## Al-terminated RuAl(100) slab with Sc substituted at one Al site 5.8 Å below the surface
rev-vdW-DF2 results
h_Sc above the clean-surface top atomic plane: -5.77 Å
off-center displacement of Sc: 0.03 Å
distance between Sc and the closest Ru atom: 2.66 Å
distance between Sc and the closest Al atom: 2.98 Å
q_Bader(Sc): 1.36 e
largest atomic displacement in the host lattice: 0.10 Å